DFT results

Calculations on one HF molecule in borophosphosilicate glass with a 3:2:14 molar ratio of boron to phosphorus to silicon (model composition Si28B6P4O75) with transition-state theory on r²SCAN on r²SCAN+rVV10 geometries (remark: not checked against measurements; the glass is a bond-switching model; may hold only below about 10^1 Pa; for the intact gas, which may also react with the glass; uncertain by an order of magnitude or more; a real film may be far more permeable) yield a log10 of the permeability in mol/(m s Pa) (dilute gas, 25 °C, median over 5 cells) of -16.0.
With a collision-limit estimate on PBE0-D3(BJ), we obtain for the gas-phase reaction HfCl3I → HfCl3 + I (remark: not checked against measurements) a log10 of an upper bound on the high-pressure rate constant in s⁻¹ (200 °C) of -22.1, a log10 of an upper bound on the high-pressure rate constant in s⁻¹ (300 °C) of -15.3 and a log10 of an upper bound on the high-pressure rate constant in s⁻¹ (400 °C) of -10.6.
With RPBE//rev-vdW-DF2, we obtain for the reaction Al(acac)(CH3)* → Al(CH3)* + acac* on Ru(10-15) (acac: acetylacetonate) (remark: the saddle is mainly another motion than the bond's breaking) an activation barrier from the adsorbed reactant of 0.74 eV.
Calculations on the point defect Ga_Si in alpha-quartz silica (P3_221, No. 154) (charge +1, spin 1, about C1 symmetry, nucleus: Si with 4 O at 1.58 to 1.69 Å, 1.69 Å from the atom with the most spin, the higher in isotropic coupling's size of 2 such) with HSE (remark: HSE06, which gave the structure, may spread the hole too far; the isotropic part lacks core polarization) yield an isotropic ²⁹Si hyperfine coupling a of 16.8 MHz and an axial ²⁹Si hyperfine coupling b (A∥ = a + 2b) of -0.43 MHz.
With PBEsol + dilute-defect thermodynamics, we obtain for interstitial Rh in Rh2Si (Pnma) (remark: not checked against measurements; a host atom left its site as it relaxed; may depend on the cell's size) an effective formation energy at low temperature (stoichiometric crystal) of 4.51 eV.
With HSE, we obtain for interstitial B in 4H-SiC (P63mc) (net spin 0 μB at charge +1 and 1 μB at charge 0, in a metastable form at charge +1) (remark: one charge is never the lowest (negative U)) a mass-weighted displacement ΔQ between the charge states (+1/0) of 1.21 amu^½ Å and a largest displacement of an atom between the charge states (+1/0) of 0.25 Å.
With r²SCAN, we obtain for Mg on Si's site next to interstitial H in β-Si3N4 (P63/m) (charge -1, C1 symmetry, local vibrational mode: the highest of 3 found about its light atoms, mainly a stretch of N-H) (remark: further local modes may be missing; rough, as the stretch pulls hard on its neighbours) a harmonic wavenumber of 2942 cm-1, a harmonic wavenumber (D in place of the defect's H) of 2149 cm-1 and a harmonic wavenumber (¹⁵N in place of ¹⁴N at an N 1.04 Å from the defect's H) of 2936 cm-1.
With transition-state theory on r²SCAN-D4//PBE0-D3(BJ) with Lindemann falloff, we obtain for the gas-phase reaction Al(C2H5)2(CH3O) → AlH(C2H5)2 + HCHO (remark: the same calculation in ωB97M-V missed its lab check on main-group rates; the saddle lies below the separated products) a log10 of the rate constant in s⁻¹ (300 °C, in 100 Pa of N2) of -3.8.